First-principles data

Crystal, Space group, Functional, Result
LaTeO, I4/mmm, r²SCAN, hole mass (harmonic mean over directions) 0.550 m_e
Hg6Se5S, C2, r2SCAN+D3(BJ), mean distance from Se to its 2 nearest neighbours 2.513 Å; mean distance from S to its 2 nearest neighbours 2.399 Å